Computed values

| Crystal | Symmetry | Method | Mn²⁺ emission energy (r2SCAN+U) [eV] |
|---|---|---|---|
| CdMgCl₄ | P2/m | r2SCAN+U, scaled to measurement | 1.87 |
| cubic perovskite MgKF₃ | - | r2SCAN+U, scaled to measurement | 2.02 |
| Sc₂MgO₄ | Fd3̄m | r2SCAN+U, scaled to measurement | 2.58 |
| ZnMgBaCl₆ | Pc | r2SCAN+U, scaled to measurement | 1.92 |